Q: What does VASP (PBEsol with hybrid band edges) give for GaAs, doped with 10^19.3 cm⁻³ Zn, grown at 900 °C with anion share 1 (remark: in holes, at the solubility limit)?
A: The log10 of the doping limit in cm⁻³ is 19.94.

Q: What does our DFT code (r2SCAN) give for B-doped Si with a doping level of 10^17.9 cm⁻³ and a growth temperature of 750 °C (remark: in holes, at the solubility limit)?
A: The log10 of the doping limit in cm⁻³ is 19.24.